Simulation summary

According to transition-state theory on r2SCAN+rVV10, the reaction O-WF3(OH)2* + H2O → O-WF2(OH)3* + HF (co-reactant's ligand exchange; following O-H* + WF6 → O-WF5* + HF and then O-WF5* + H2O → O-WF4(OH)* + HF and then O-WF4(OH)* + H2O → O-WF3(OH)2* + HF; the grafted W is bonded to one O of the surface) on (101)-oriented alpha-cristobalite SiO$_2$ with a silanol number of 4.9 OH/nm2 (all single silanols) (computational cell spanning 1.63 nm^2) (remark: this method missed its lab check on barriers; a higher saddle may lie on the way; the products lie above the transition state) has a log10 of the first-order rate constant in s⁻¹ for barrier crossing from the adsorbed state at 300 °C of 3.1 and a log10 of the first-order rate constant in s⁻¹ for barrier crossing from the adsorbed state at 400 °C of 4.4.